Calculated properties

Compound, Symmetry, System, Method, Remark, Result
BaTiAs2, P63/mmc, on the lattice of BaHfAs2, PET-OMat-S (machine-learned potential), -, wavenumber of the lowest-lying optical phonon at the Brillouin zone centre (negative if imaginary) 53.83 cm-1
Sn7C, P-43m, +1.5% shear strain between [001] and [110], PET-MAD-S 1.6 (machine-learned potential), -, wavenumber of the lowest-lying optical phonon at the Brillouin zone centre (negative if imaginary) 49.70 cm-1
MgC2, P42/mnm, +1% biaxial (001) strain at constant perpendicular cell length, PBEsol, -, wavenumber of the lowest-lying optical phonon at the Brillouin zone centre (negative if imaginary) -99.70 cm-1; mean clamped-ion dielectric constant 4.219; long-wavelength refractive index n_∞ averaged over polarisation directions 2.054; n_e − n_o -0.170
Hg3Ag, Cmmm, -, LDA, doubtful: it relaxed to a cell whose proportions differ from the given one's by over 8%, wavenumber of the lowest-lying optical phonon at the Brillouin zone centre (negative if imaginary) 58.49 cm-1